First-principles data

## monoclinic HfO2 (No. 14), W_Hf–H_i center, net spin 2 μB at charge +1 and 1 μB at charge 0, in a metastable form at charge +1
DD-r2SCAN results
remark: one vibration describes it poorly; such values missed their lab check
SHR in charge state +1, from the geometry of charge state 0: 30
effective vibrational quantum ħΩ at charge +1 along the generalized coordinate Q between charge states +1 and 0: 104 meV
SHR in charge state 0, from the geometry of charge state +1: 28
effective vibrational quantum ħΩ at charge 0 along the generalized coordinate Q between charge states +1 and 0: 89 meV

## an O vacancy with added 2 F near the interface of Si4O5N2 on Si(001), 1.5 Å into the amorphous Si4O5N2 from interface 1
hybrid DFT (HSE06) results
remark: one site in one model; not checked against measurements
E_bind(2 F) referenced to free atoms, positive for binding, q = 0 for both initial and final states: 9.89 eV
energy released on binding 2 free F atoms, EF = E_VBM of Si: 9.89 eV
binding energy relative to 2 free F atoms (positive if bound), Fermi level at mid-gap of Si: 9.89 eV
binding energy relative to 2 free F atoms (positive if bound), Fermi level at the CBM of Si: 9.89 eV

## amorphous Ga-Zn oxide (Ga:Zn = 5:1), O atom (bonded to 2 Ga and 2 Zn; 2.95 Å from the defect) at an O vacancy (charge 0; the missing O was bonded to 3 Ga; nearest metals Ga at 1.4 Å, Ga at 1.6 Å, Ga at 2.0 Å, Ga at 2.8 Å and Zn at 3.1 Å)
LAK on r2SCAN geometries results
remark: such values missed their lab check; a learned potential made the glass; the sign means little, as η is near 1
¹⁷O quadrupolar coupling constant C_Q: 2.76 MHz

## reaction Ni(iPr-dad)2(g) + 1/2 [AlCl3]2(g) + 3/2 H2(g) → NiAl(s) + 2 iPr-dad(g) + 3 HCl(g), iPr-dad: 1,4-diisopropyl-1,4-diazabutadiene
ωB97M(2) with measured sublimation enthalpies and rev-vdW-DF2's formation energy of the solid results
remark: the same calculation in ωB97M-V missed its lab check
ΔH_298K for the reaction: 3.01 eV